| formula | symmetry | system | method | remark | result |
|---|---|---|---|---|---|
| monoclinic hafnium(IV) oxide | P21/c, no. 14 | nearest-neighbor H(i)–La(Hf) pair, spin magnetic moments of 1 and 0 μB in charge states -1 and -2, respectively, metastable in charge state -1 | HSE06 + one-dimensional multiphonon theory | one charge is never the lowest (negative U); depends on where the coupling is taken; such values missed their lab check badly, and real capture can be far faster | σn(T = 300 K) for direct multiphonon capture of an electron at a defect of charge -1 4e-19 cm²; σn(T = 150 K) for direct multiphonon capture of an electron at a defect of charge -1 1.6e-20 cm²; σn(T = 450 K) for direct multiphonon capture of an electron at a defect of charge -1 2.7e-18 cm²; Cn (300 K, direct multiphonon capture, defect charge q = -1 before capture) 3.7e-12 cm³/s; thermal activation energy of σn near 300 K, electron capture at q = -1 0.13 eV |
| β-trisilicon tetranitride | P63/m, no. 176 | Rh(Si), spin magnetic moments of 1 and 0 μB in charge states -2 and -3, respectively, metastable in charge state -2 | r2SCAN + one-dimensional multiphonon theory with HSE06 coupling | one charge is never the lowest (negative U); the spin is unsure; a lower electronic state was found; the carrier changes its orbital on the way; one vibration describes it poorly; the repulsion is overstated; such values missed their lab check badly, and real capture can be far faster | σn(T = 300 K) for direct multiphonon capture of an electron at a defect of charge -2 5.2e-18 cm² |
| 4H-carborundum | - | B(Si), at the h site of Si, total magnetic moment 1 μ_B for q = 0 and 0 μ_B for q = -1 | HISS + one-dimensional multiphonon theory with HSE06 coupling | the carrier changes its orbital on the way; from an extrapolated curve; near or past the s-wave limit, so it only shows fast capture; such values missed their lab check badly, and real capture can be far faster | hole-capture cross section of the -1 charge state at room temperature, direct multiphonon process 9.5e-13 cm² |
| hexagonal gallium mononitride | - | Au(Ga), spin state with total moment 1 μB for defect charge -1 and 0 μB for defect charge -2 | HSE06 + one-dimensional multiphonon theory | depends on where the coupling is taken; such values missed their lab check badly, and real capture can be far faster | σn(T = 300 K) for direct multiphonon capture of an electron at a defect of charge -1 3.1e-17 cm²; σn(T = 150 K) for direct multiphonon capture of an electron at a defect of charge -1 5.6e-18 cm²; σn(T = 450 K) for direct multiphonon capture of an electron at a defect of charge -1 8.4e-17 cm²; Cn (300 K, direct multiphonon capture, defect charge q = -1 before capture) 8.1e-10 cm³/s; thermal activation energy of σn near 300 K, electron capture at q = -1 0.06 eV |